First-principles data

compound  symmetry  theory  average Bader volume of Sc [Å³]  average Bader volume of C [Å³]  average Bader volume of As [Å³]
As2 C1 Sc6  P21/c, #14  DFT-r2SCAN  15.5  18.6  31.9